{"compound": "Fe2 O6 Pb1 Ti1", "space_group": "No. 146", "system": "(0001) in-plane biaxial strain of -0.5%", "method": "SevenNet-l3i5 (machine-learned potential)", "E(ε) − E(0) [meV/atom]": 0.536, "mean in-plane stress (negative in compression) [GPa]": -1.437}
{"compound": "TaNb2WC4", "space_group": "Pmm2", "system": "+4.5% biaxial strain in the (001) plane, other dimensions held", "method": "MACE-MPA-0 (machine-learned potential)", "E(ε) − E(0) [meV/atom]": 100.8, "mean in-plane stress (negative in compression) [GPa]": 28.18}
{"compound": "FeNiTi2O6", "space_group": "R3", "system": "+2% biaxial strain in the (0001) plane, other dimensions held", "method": "SevenNet-0 (machine-learned potential)", "E(ε) − E(0) [meV/atom]": 8.990, "mean in-plane stress (negative in compression) [GPa]": 6.698}
{"compound": "Pt2 Si1", "space_group": "No. 189", "system": "uniaxial [1-100] strain of -1.5%", "method": "MACE-MPA-0 (machine-learned potential)", "E(ε) − E(0) [meV/atom]": -0.155, "σ (uniaxial, tension positive) [GPa]": 0.194}
{"compound": "ordered Mo0.5W0.5O3", "space_group": "No. 99", "system": "uniaxial [100] strain of +3%", "method": "PBE", "E(ε) − E(0) [meV/atom]": 8.215, "σ (uniaxial, tension positive) [GPa]": 6.181}
{"compound": "ordered In0.5Ga0.5S0.75Se0.25", "space_group": "No. 156", "system": "biaxially strained by +1.5% in the (0001) plane, cell otherwise fixed", "method": "PBE+D3(BJ)", "E(ε) − E(0) [meV/atom]": 3.304, "mean in-plane stress (negative in compression) [GPa]": 1.518}
{"compound": "ordered Ba0.5Sr0.5HfO3", "space_group": "No. 123", "system": "uniaxial [010] strain of +2%", "method": "SevenNet-0 (machine-learned potential)", "E(ε) − E(0) [meV/atom]": 4.189, "σ (uniaxial, tension positive) [GPa]": 4.627}
{"compound": "Ag1 Al1", "space_group": "No. 166", "system": "uniaxial [0001] strain of +2.4%", "method": "EAM (force field)", "remark": "doubtful: it relaxed to a cell whose proportions differ from the given one's by over 8%", "E(ε) − E(0) [meV/atom]": 2.636, "σ (uniaxial, tension positive) [GPa]": 1.976}
{"compound": "Al5 Ti3", "space_group": "No. 47", "system": "uniaxial [100] strain of +1%", "method": "EAM (force field)", "E(ε) − E(0) [meV/atom]": 0.612, "σ (uniaxial, tension positive) [GPa]": 1.177}
{"compound": "Li2 O7 W2", "space_group": "No. 2", "system": "(001) in-plane biaxial strain of -2%", "method": "PET-OMat-S (machine-learned potential)", "E(ε) − E(0) [meV/atom]": 4.078, "mean in-plane stress (negative in compression) [GPa]": -2.503}
{"compound": "CdHgZn2Se4", "space_group": "P3m1", "system": "+2% biaxial strain in the (0001) plane", "method": "Stillinger-Weber (force field)", "E(ε) − E(0) [meV/atom]": 7.385, "mean in-plane stress (negative in compression) [GPa]": 2.317}
{"compound": "ordered Al0.5InGa0.5NAs", "space_group": "No. 3", "system": "+1.6% axial strain along [010] at fixed cross-section", "method": "MACE-MPA-0 (machine-learned potential)", "E(ε) − E(0) [meV/atom]": 1.642, "σ (uniaxial, tension positive) [GPa]": 1.725}
{"compound": "C1 Si3", "space_group": "No. 156", "system": "(0001) in-plane biaxial strain of +0.5%", "method": "SevenNet-0 (machine-learned potential)", "E(ε) − E(0) [meV/atom]": 0.242, "mean in-plane stress (negative in compression) [GPa]": 0.554}
{"compound": "ordered Zr0.5Ti0.5O2", "space_group": "No. 65", "system": "uniaxial [001] strain of -1.5%", "method": "LDA", "E(ε) − E(0) [meV/atom]": 2.976, "σ (uniaxial, tension positive) [GPa]": -5.706}
{"compound": "Hg3 In2 S6", "space_group": "No. 156", "system": "uniaxial [11-20] strain of +3%", "method": "rev-vdW-DF2", "E(ε) − E(0) [meV/atom]": 1.846, "σ (uniaxial, tension positive) [GPa]": 0.807}
{"compound": "Co2 Ir1", "space_group": "No. 156", "system": "uniaxial [1-100] strain of +0.5%", "method": "MACE-MPA-0 (machine-learned potential)", "E(ε) − E(0) [meV/atom]": 0.384, "σ (uniaxial, tension positive) [GPa]": 1.973}
{"compound": "Fe1 Sn2", "space_group": "No. 69", "system": "+2% axial strain along [001] at fixed cross-section", "method": "CHGNet 0.3.0 (machine-learned potential)", "E(ε) − E(0) [meV/atom]": 3.099, "σ (uniaxial, tension positive) [GPa]": 2.281}
{"compound": "Bi1 Cs1 O3", "space_group": "No. 221", "system": "-2.4% axial strain along [001] at fixed cross-section", "method": "PBEsol", "E(ε) − E(0) [meV/atom]": 6.292, "σ (uniaxial, tension positive) [GPa]": -5.218}
{"compound": "rutile IrO2", "system": "uniaxial [110] strain of -3%", "method": "PET-OMat-S (machine-learned potential)", "E(ε) − E(0) [meV/atom]": 13.17, "σ (uniaxial, tension positive) [GPa]": -13.33}
{"compound": "Ge1 Hg2 Se4", "space_group": "No. 82", "system": "(100) in-plane biaxial strain of +1.5%", "method": "r2SCAN", "E(ε) − E(0) [meV/atom]": 1.326, "mean in-plane stress (negative in compression) [GPa]": 0.555}
{"compound": "Ag1 Cu1 Se1", "space_group": "No. 129", "system": "uniaxial [110] strain of +0.5%", "method": "PET-OMAD-S (machine-learned potential)", "E(ε) − E(0) [meV/atom]": 0.039, "σ (uniaxial, tension positive) [GPa]": 0.138}
{"compound": "AuAg2Cu2In7", "space_group": "P2", "system": "-2% biaxial strain in the (001) plane", "method": "MACE-MPA-0 (machine-learned potential)", "E(ε) − E(0) [meV/atom]": 4.164, "mean in-plane stress (negative in compression) [GPa]": -1.563}
{"compound": "NaYBi6", "space_group": "P4/mmm", "system": "-1% biaxial strain in the (001) plane", "method": "PBEsol", "remark": "doubtful", "E(ε) − E(0) [meV/atom]": 0.527}
{"compound": "low quartz (SiO2)", "system": "uniaxial [1-100] strain of +1%", "method": "CHGNet 0.3.0+D3(BJ) (machine-learned potential)", "E(ε) − E(0) [meV/atom]": 0.230, "σ (uniaxial, tension positive) [GPa]": 0.649}
{"compound": "ordered Ge0.125Si0.875", "space_group": "No. 160", "system": "uniaxial [0001] strain of +1.5%", "method": "PET-OMat-S (machine-learned potential)", "E(ε) − E(0) [meV/atom]": 2.345, "σ (uniaxial, tension positive) [GPa]": 2.430}
{"compound": "ordered Zr0.5Ti0.5S2", "space_group": "No. 164", "system": "(0001) in-plane biaxial strain of -1.2%", "method": "PBE+D3(BJ)", "E(ε) − E(0) [meV/atom]": 3.335, "mean in-plane stress (negative in compression) [GPa]": -2.106}
{"compound": "wurtzite HgS", "space_group": "No. 186", "system": "-3.6% axial strain along [11-20] at fixed cross-section", "method": "Stillinger-Weber (force field)", "E(ε) − E(0) [meV/atom]": 10.82, "σ (uniaxial, tension positive) [GPa]": -3.903}
{"compound": "ordered Cd0.5Hg0.5Se0.5Te0.5", "space_group": "No. 160", "system": "uniaxial [0001] strain of +0.5%", "method": "PBEsol", "E(ε) − E(0) [meV/atom]": 0.113, "σ (uniaxial, tension positive) [GPa]": 0.275}
{"compound": "N5 Nb1 Ti4", "space_group": "No. 166", "system": "uniaxial [0001] strain of +1.6%", "method": "GFN1-xTB (tight binding)", "E(ε) − E(0) [meV/atom]": 1.845, "σ (uniaxial, tension positive) [GPa]": 4.167}
{"compound": "Ba2 Ca1 Hf3 O9", "space_group": "No. 38", "system": "uniaxial [100] strain of +2.4%", "method": "PET-OMAD-S (machine-learned potential)", "E(ε) − E(0) [meV/atom]": 6.771, "σ (uniaxial, tension positive) [GPa]": 6.277}
{"compound": "ordered BiTe0.5Se0.5", "space_group": "No. 156", "system": "(0001) in-plane biaxial strain of +1%", "method": "PBE+D3(BJ)", "E(ε) − E(0) [meV/atom]": 1.372, "mean in-plane stress (negative in compression) [GPa]": 0.691}
{"compound": "V2H", "space_group": "C2/m", "system": "+1% biaxial strain in the (001) plane", "method": "PET-OMAD-S (machine-learned potential)", "E(ε) − E(0) [meV/atom]": 1.325, "mean in-plane stress (negative in compression) [GPa]": 2.249}